Computed values

compound & symmetry & theory & mean atomic volume [Å³/atom] \\
\hline
CaPdGa6 & P4/mmm & DFT-PBEsol & 19 \\